formula  symmetry  case  theory  remark  result
gaseous Ga(NEtMe)3  -  name: tris(ethylmethylamido)gallium  binary-encounter-Bethe (BEB) theory on G0W0 levels//ωB97X-D3(BJ)  not checked against measurements  total electron-impact ionization cross section at 50 eV 35.9 Å²; total electron-impact ionization cross section at 70 eV 38.0 Å²; total electron-impact ionization cross section at 100 eV 37.0 Å²; total electron-impact ionization cross section at 200 eV 29.5 Å²; total electron-impact ionization cross section at 500 eV 17.5 Å²; total electron-impact ionization cross section at 1000 eV 10.7 Å²
reaction Co(acac)2* → Co(CH3C(O)CHC(CH2)O)(acac)* + H* on Si-terminated CoSi2(111) precovered with 4.0 CH3 per nm²  -  1.49 nm² cell, acac: acetylacetonate  r2SCAN+rVV10//rev-vdW-DF2  the same calculation in rev-vdW-DF2 missed its lab check on clean surfaces' barriers; the surface itself rearranges; may be bound too weakly, as this method favours another spin; it binds differently on the clean surface  transition-state destabilization relative to the clean surface, both energies referenced to the gas (positive = less stable) 0.20 eV
one Sr atom on free-standing monolayer 1T-HfSe2 with one Se vacancy in the upper face  -  -  rev-vdW-DF2 on r2SCAN+rVV10 geometries  not checked against measurements; may not be converged; assumes that the spin changes freely  through-sheet diffusion barrier from above, starting at the landing site 2.95 eV; energy barrier for penetration through the sheet from below, measured from the landing site 2.68 eV
amorphous In-Ga-Zn oxide (In:Ga:Zn = 1:4:1)  -  Ga atom (bonded to 5 O at 1.88 to 1.99 Å), defect-free, quenched sample 8  HSE06 on r2SCAN geometries  such values missed their lab check; a learned potential made the glass  ⁷¹Ga quadrupolar coupling constant C_Q 13.7 MHz
monoclinic zirconium(IV) oxide  P21/c, monoclinic  Os_Zr, charge -3, spin 1/2, about C1 symmetry, nucleus: Zr with 7 O at 2.06 to 2.22 Å, 3.55 Å from the atom with the most spin  PBEsol on HSE06 geometries  hardly checked against measurements for such a metal; this charge is never the stable one; the isotropic part lacks core polarization  ⁹¹Zr dipolar hyperfine term T (A∥ = a_iso + 2T) -1.12 MHz
CH3NC/RuAl(110) with mixed Al/Ru termination  -  -  RPBE//rev-vdW-DF2  the same calculation in rev-vdW-DF2 missed its lab check  formation energy E_f with respect to gaseous CH4, NH3 and H2 2.73 eV
ordered Hf0.5Zr0.5O2  Pc, monoclinic  La_Zr–C_O pair, polar orthorhombic phase, Hf and Zr in alternate (001) planes, charge -1, on the O site with 2 Hf at 2.13 to 2.25 Å and 2 Zr at 2.13 to 2.26 Å, atom: O with 1 Hf at 2.02 Å, 1 Zr at 2.06 Å and 1 La at 2.29 Å, 2.3 Å from the defect  r2SCAN meta-GGA  -  O Bader charge q (ground state) -1.30 e; change in O Bader charge relative to the perfect crystal 0.02 e
amorphous InGaZnO4 with 6.9 OH per nm²  -  band of the antisymmetric Zr-O stretch of OH bonded to In and Zr (mixed with the bend of OH bonded to In and Zr; one mode per cell) at the reacting site after the step O-ZrCl3* + H2O → O-ZrCl2(OH)* + HCl (earlier: ZrCl4 binds at O-H and loses Cl as HCl), 1.2 nm² cell  DFT (PBEsol)  such values missed their lab check in r2SCAN+rVV10; one small patch, and a learned potential made the glass; other bonds also changed, which the equation doesn't show; the product may have lower forms  harmonic normal-mode frequency 429 cm⁻¹
monoclinic (P21/c) ZrO2 with Mg on 6.25% of the cation sites and Nb on 12.5% of the cation sites  -  stress-free, one quasi-random Zr26Nb4Mg2O64 cell  r2SCAN+rVV10  not checked against measurements  shortest lattice parameter of the pseudocubic cell 5.094 Å; second-longest pseudocubic lattice parameter 5.202 Å; longest pseudocubic lattice parameter 5.265 Å
Pb-doped 4H-SiC (P6₃mc, 1.56% of Si sites substituted, 7.6×10²⁰ cm⁻³)  -  ordered neutral h-site dopants, 4 C neighbors, undoped-host lattice (r2SCAN), site sym. 3m, w/o SOC  HSE06 on r2SCAN geometries  not checked against measurements; another form is close in energy, and other methods may prefer it  shift caused by doping in the lowest of the levels split from the top of the valence band -0.372 eV; Bloch spectral weight of the lowest level of the split VBM 8 %; shift of the second-lowest VBM sublevel (doped − undoped) 0.028 eV; spectral weight carried by the second-lowest component of the split valence band maximum 90 %
amorphous In-Zn-O with In:Zn = 1:5  -  O atom (bonded to 1 In and 3 Zn at 1.97 to 2.14 Å), no defects, quench #4  HSE06 on r2SCAN geometries  such values missed their lab check; a learned potential made the glass  C_Q (e²qQ/h) of ¹⁷O 4.00 MHz
amorphous SiO2 with a surface OH density of 4.1 nm⁻²  -  band of the twist of CH2 bonded to C and N (mixed with the wag of CH2 bonded to C and N; one mode per cell) at the reacting site after the step (O)2Hf(NEtMe)2* + H2O → (O)2Hf(NEtMe)(OH)* + HNEtMe (earlier: Hf(NEtMe)4 binds at O-H and loses NEtMe as HNEtMe, then the grafted group loses NEtMe as HNEtMe to another O-H), cell area 1.5 nm²  DFT (PBEsol)  not checked against measurements; one small patch, and a learned potential made the glass; the product may have lower forms  per-cell infrared absorption intensity for light polarized normal to the surface 2.5 km/mol
GaAlAs2 (space group P-4m2) in which Si replaces 3.12% of the As atoms (6.8×10²⁰ cm⁻³)  -  periodically doped ordered alloy, neutral impurities, r2SCAN cell parameters from before doping, excluding SOC  r2SCAN meta-GGA  the same calculation in HSE06 missed its lab check  calculated change in the gap between the host-like VBM and CBM on doping -0.062 eV
an extra Ti atom in amorphous Ru46W28N26  -  relaxed from the largest voids, mean over sites  r2SCAN meta-GGA  a learned potential made the glass  atoms-in-molecules (AIM) charge on Ti at the saddle of the easiest diffusion jump 1.60 e; Bader volume of Ti at the saddle point of the lowest-barrier hop 8.8 Å^3; magnetic moment of Ti at the saddle point of the lowest-barrier hop 0 Bohr magnetons; nearest-neighbour distance of Ti at the saddle point of the lowest-barrier hop 1.98 Å
cleavage by aqueous HF of the Ta–N bond in a TaO(OH)2-NHTaO(OH)2 cluster modeling the oxidized surface of tantalum nitride  -  with 3 extra explicit water molecules and 1 M etchant, route where the new group first attaches to the metal  ωB97M-V/C-PCM//B3LYP-D4  this method missed its lab check; the metal has fewer neighbors than in many solids, so may react far more easily than its film; the metal may hold too few waters; ωB97M-V's barriers on metals are below measured ones; forms with a further bridge, which can be much lower, were left out  ΔG‡(25 °C, largest rise from reactants or any earlier minimum) 69.3 kJ/mol; common logarithm of the transition-state theory (TST) rate per bond per second in 1 molar etchant at 25 °C 0.6
magnesium substituting for indium near the interface of amorphous HfO2 on amorphous In3GaZn2O8  -  1.1 Å into the amorphous In3GaZn2O8 from interface 2, at a site bonded to 6 O, Fermi level at the VBM of amorphous In3GaZn2O8, against hcp Mg and tetragonal In  HSE06 hybrid DFT  one site in one model; a hybrid's energy for a metal is a doubtful reference; not checked against measurements  formation energy (q = -1) 0.45 eV